Computed values

compound; system; theory; remark; log10 of the reaction probability per collision from the gas (300 °C, if the layer doesn't block it)
NH3(ads) → NH2(ads) + H(ads) on Ir(111) with 1.9 nm⁻² of preadsorbed hexafluoroacetylacetonate; 1.61 nm² cell, hfac: hexafluoroacetylacetonate; harmonic transition-state theory on RPBE//rev-vdW-DF2; any barrier to entering the layer is left out; -10.0